Computed values

* diamond cubic silicon, Cr$_\text{i}$–Au$_\text{Si}$, charge +1, spin 1, about C3v symmetry, nucleus: Au with 4 Si at 2.36 to 2.49 Å and 1 Cr at 2.59 Å, part of the defect, 2.59 Å from the atom with the most spin: PBEsol on HSE06 geometries (remark: transition-metal guests' couplings missed their lab check; may be spin-contaminated; rough, as it's sensitive to the k-mesh; the orbital term is left out, and may be large) isotropic part of the ¹⁹⁷Au hyperfine tensor -10.8 MHz, gold-197 anisotropic hf parameter b (A∥ = a + 2b) -0.35 MHz
* monoclinic hafnia, Sr$_\text{Hf}$–S$_\text{O}$, charge +1, spin 1/2, on the O site with 3 Hf at a mean 2.08 Å, about C1 symmetry, nucleus: Sr with 6 O at 2.25 to 2.51 Å and 1 S at 2.74 Å, part of the defect, 2.74 Å from the atom with the most spin: r2SCAN on HSE06 geometries (remark: this charge is never the stable one; the isotropic part lacks core polarization) strontium-87 Fermi-contact hyperfine coupling -3.69 MHz, dipolar hyperfine coupling constant T of ⁸⁷Sr (A∥ = a$_{iso}$ + 2T) -2.12 MHz
* gaseous Si(OH)3(OEt), name: ethoxytrihydroxysilane: G0W0@ωB97X-D3(BJ)//ωB97X-D3(BJ) (remark: not checked against measurements) ionisation energy of occupied level 15, counted from the highest, degenerate levels grouped 20.9 eV, ionisation energy of occupied level 16, counted from the highest, degenerate levels grouped 24.2 eV, ionisation energy of occupied level 17, counted from the highest, degenerate levels grouped 31.3 eV, ionisation energy of occupied level 18, counted from the highest, degenerate levels grouped 32.3 eV
* corundum (aluminum oxide), Mo$_\text{Al}$ defect, net spin moment: 1 μB for charge +2, 2 μB for charge +1: HSE06 + one-dimensional multiphonon theory (remark: from an extrapolated curve; depends on where the coupling is taken; such values missed their lab check badly, and real capture can be far faster) direct multiphonon-emission cross section for valence-band hole capture at 300 K, q = +1 2.8e-21 cm², direct multiphonon-emission cross section for valence-band hole capture at 150 K, q = +1 2.9e-22 cm², direct multiphonon-emission cross section for valence-band hole capture at 450 K, q = +1 1.1e-20 cm², nonradiative hole capture coefficient at 300 K, direct multiphonon emission, for a centre initially in charge state +1 2.3e-14 cm³/s, activation energy of the hole capture cross section near 300 K for charge state +1 0.09 eV
* non-polar orthorhombic (Pbcn) HfO2 with Se on 3.12% of the anion sites, stress-free, Hf32O62Se2 cell: r2SCAN+rVV10 mean net Bader charge of Hf 2.72 e, mean net Bader charge of O -1.37 e, mean net Bader charge of Se -1.08 e
* gaseous SeCl(NiPr2), name: chloro(diisopropylamido)selenium: ωB97X-D3(BJ) Se partial atomic charge (Hirshfeld) 0.16 e, Cl partial atomic charge (Hirshfeld) -0.18 e, Hirshfeld charge on the diisopropylamido ligand 0.03 e
* Hf(NMe2)4 adsorbed on amorphous Ta2O5 with 4.7 OH per nm², molecular adsorbate, areal density 0.79 nm⁻²: ωB97M-V//r2SCAN+rVV10 (remark: not checked against measurements; one small patch, and a learned potential made the glass; the surface is metastable, as it has a lower form; at best metastable, as a reacted form is lower in r2SCAN+rVV10) energy of adsorption, negative when adsorption is favorable -2.26 eV
* the aqueous cleavage of the Ge-Ge bond of Ge(GeH3)(OH)2-GeH3 (a cluster model of germanium) by OH⁻, 4 further explicit waters, etchant at 1 mol/L, associative path: LC-ωPBE-D3(BJ)/SMD//B3LYP-D4 (remark: this method missed its lab check; ωB97M-V's barriers for Ge and SiGe are far above those from measured etch rates) Gibbs free energy barrier at 25 °C (largest rise from the reactants or any preceding minimum) 78.6 kJ/mol, per-bond log10 TST rate (rate in s⁻¹) for 1 M etchant at T = 25 °C -1.0
* β-Si3N4(0001) with 6.0 NH2 and 6.0 NH per nm², band of the Si-N stretch of NH2 bonded to Hf and Si (the lower in wavenumber of 2 such; 2 modes per cell) at the reacting site before the step N-HfCl2(NH2)* + NH3 → N-HfCl(NH2)2* + HCl (earlier: HfCl4 binds at N-H and loses Cl as HCl, then NH3 replaces the grafted group's Cl with NH2, releasing HCl), 1.5 nm² cell: r2SCAN+rVV10 (remark: less sure, as it couples to atoms that were held) weight of the assigned motion in the band 73 %
* Ga$_2$O$_3$ in the amorphous state, O atom (bonded to 3 Ga; 3.43 Å from the defect) at an O vacancy holding two H (charge +2; as one H on metal and a hydroxyl; the missing O was bonded to 3 Ga; nearest metals Ga at 1.7 Å, Ga at 2.1 Å, Ga at 2.9 Å, Ga at 3.3 Å and Ga at 3.4 Å): r²SCAN (remark: not checked against measurements; a learned potential made the glass; without the cell's charged background, about 0.2 eV higher per unit of positive charge; with the core hole its sign may differ) initial-state O 1s core-level binding energy shift relative to the O average in the defect-free film 0.62 eV, initial-state O 1s core-level binding energy shift relative to the same atom in the defect-free structure 0.22 eV
* bare GaAs(001)-β2(2×4), reaction Sb(CH3)3(g) → Sb(CH3)2* + CH3* (dissociative adsorption) at the two atoms of one dimer (bare As and bare As), top-layer dimer, 2.55 nm² cell: rev-vdW-DF2//r2SCAN+rVV10 (remark: r2SCAN+rVV10 missed its lab check on barriers; a higher saddle may lie on the way; the adsorbed state is at another site) activation barrier relative to the adsorbed state 2.77 eV
* gas-phase oxidative addition Ru(Me-amd)2(CO) + CH3CH2I → Ru(Me-amd)2(C2H5)I(CO), Me-amd: N,N'-dimethylacetamidinate: ωB97M-V//ωB97X-D3(BJ) (remark: this method missed its lab check on transition metals' reaction enthalpies; the path may end in a higher isomer of the product) ΔH$_r$(T = 298 K) -52.3 kJ/mol, free enthalpy of reaction Δ$_r$G at 100 °C and 1 bar 26.8 kJ/mol, free enthalpy of reaction Δ$_r$G at 200 °C and 1 bar 47.0 kJ/mol, free enthalpy of reaction Δ$_r$G at 300 °C and 1 bar 66.8 kJ/mol, free enthalpy of reaction Δ$_r$G at 400 °C and 1 bar 86.2 kJ/mol